Computed values

MgV2Ga4 (I4/mmm), tantalum-on-vanadium substitution, 1 in 8; r²SCAN (remark: doubtful); spin polarization P close to the Fermi level: -0.19 %; M_tot per cell: 0.603 μB; largest atomic spin magnetic moment: 2.056 μB
(110) CaNi2In2 surface (C2/m), 11.1 Å film; MS-PBEl (remark: doubtful: it includes the strain energy of another functional's geometry); surface energy per unit area: 1.0 J/m^2
HfTaC2 (P3m1), manganese-on-hafnium substitution (site 1 of 3), 1 in 9; GGA-PBEsol (remark: doubtful: the cell isn't fully relaxed); substitution energy: 3.8 eV
(010) ordered In0.8Al0.2P0.4As0.6 surface (Cm), 8.4 Å film; GGA-PBEsol; electron affinity (EA): 4.0 eV
Ti4Ag7Au (I4mm); GGA-PBEsol; ΔEf: -0.1 eV per atom
Ni2Se3 (R-3c), (0001) surface, 7.8 Å film; r²SCAN; near-Fermi-level density of states (DOS, window half-width ≈ 0.4 eV): 0.643 states/eV per atom
Ba2IrCuO6 (I4/m), strontium-on-barium substitution, 1 in 6; HISS (remark: not the ground state); M_tot per cell: 12 μB; largest atomic spin magnetic moment: 1.538 μB
Sc4SnBiN2 (P-6m2), neutral tin-on-scandium antisite (site 1 of 2), 32-atom cell; HSEsol; near-Fermi-level density of states (DOS, window half-width ≈ 0.4 eV): 0.359 states/eV per atom